Computed values

[DFT (PBEsol)] Pd7Zn [No. 225]: minimum optical phonon frequency ω_min at the Γ point (imaginary modes negative) = 89.11 1/cm
[DFT (r2SCAN)] VWN [No. 74]: formation energy = -0.61 eV atom⁻¹